HSE06 on r2SCAN geometries run on amorphous In-Ga-Zn oxide (In:Ga:Zn = 4:2:3), Ga atom (bonded to 5 O; 3.95 Å from the defect) at an O vacancy (charge 0; the missing O was bonded to 3 In and 1 Zn; nearest metals In at 1.9 Å, In at 2.2 Å, Zn at 2.3 Å, In at 2.3 Å and Zn at 3.2 Å) (remark: such values missed their lab check; a learned potential made the glass; it may ionize in a larger cell) finished: ⁷¹Ga QCC (C_Q) = -6.0 MHz
HSE06 on r2SCAN geometries run on amorphous indium-gallium oxide (1:1 In:Ga), Ga atom (bonded to 5 O; 3.82 Å from the defect) at an O vacancy holding one H (charge -1; as H on metal; the missing O was bonded to 1 In and 2 Ga; nearest metals Ga at 1.9 Å, Ga at 2.1 Å, In at 2.2 Å, In at 3.5 Å and Ga at 3.7 Å) (remark: such values missed their lab check; a learned potential made the glass; metals trap two of the electrons, and in HSE06 such forms are almost never as stable as charge +1) finished: ⁷¹Ga QCC (C_Q) = 7.9 MHz
LAK on r2SCAN geometries run on a-InGaZnO (In:Ga:Zn = 1:4:1), Ga atom (bonded to 5 O; to 6 O without the defect; 3.98 Å from the defect) at an O vacancy holding two H (charge 0; as two H on metals; the missing O was bonded to 3 Ga; nearest metals Ga at 1.8 Å, Ga at 2.0 Å, Ga at 2.4 Å, Ga at 2.8 Å and Zn at 3.2 Å) (remark: such values missed their lab check; a learned potential made the glass) finished: ⁷¹Ga QCC (C_Q) = 14.4 MHz
DFT-r2SCAN run on a-InGaZnO (In:Ga:Zn = 4:1:1), Ga atom (bonded to 4 O; 3.44 Å from the defect) at an O vacancy holding two H (charge 0; as two H on metals; the missing O was bonded to 3 In and 1 Ga; nearest metals In at 2.2 Å, In at 2.2 Å, In at 2.2 Å, Ga at 2.3 Å and In at 3.1 Å) (remark: such values missed their lab check; a learned potential made the glass; the sign means little, as η is near 1) finished: ⁷¹Ga QCC (C_Q) = 17.7 MHz, η (EFG) = 0.92
LAK on r2SCAN geometries run on amorphous InGaZnO4 cooled from the melt at 3 K/ps, Ga atom (bonded to 4 O; 3.00 Å from the defect) at an O vacancy holding one H (charge +1; as H on metal; the missing O was bonded to 1 In, 1 Ga and 2 Zn; nearest metals Zn at 1.7 Å, Zn at 1.8 Å, Ga at 2.1 Å, In at 3.0 Å and Zn at 3.2 Å) (remark: such values missed their lab check; a learned potential made the glass; includes a lasting rearrangement of the glass) finished: ⁷¹Ga QCC (C_Q) = 15.6 MHz
LAK on r2SCAN geometries run on a-InGaZnO (In:Ga:Zn = 1:3:6), Ga atom (bonded to 4 O; 2.40 Å from the defect) at interstitial H (charge +1; as a hydroxyl; nearest metals Ga at 2.4 Å, Zn at 2.4 Å, Zn at 2.6 Å, Ga at 3.2 Å and Zn at 3.4 Å) (remark: such values missed their lab check; a learned potential made the glass; the sign means little, as η is near 1) finished: ⁷¹Ga QCC (C_Q) = 29.6 MHz
r2SCAN with semicore states run on amorphous gallium-zinc oxide (2:1 Ga:Zn), Ga atom (bonded to 5 O at 1.84 to 2.19 Å), defect-free, melt-quenched sample 1 (remark: such values missed their lab check; a learned potential made the glass; the sign means little, as η is near 1) finished: ⁷¹Ga QCC (C_Q) = -15.9 MHz
LAK on r2SCAN geometries run on a-InGaZnO (In:Ga:Zn = 1:3:2), Ga atom (bonded to 4 O; 3.56 Å from the defect) at an O vacancy holding one H (charge -1; as H on metal; the missing O was bonded to 1 In, 1 Ga and 1 Zn; nearest metals Zn at 1.5 Å, Ga at 1.6 Å, In at 2.4 Å, Ga at 3.1 Å and Zn at 3.3 Å) (remark: such values missed their lab check; a learned potential made the glass; the structure isn't a minimum in HSE06; metals trap two of the electrons, and in HSE06 such forms are almost never as stable as charge +1) finished: ⁷¹Ga QCC (C_Q) = -8.2 MHz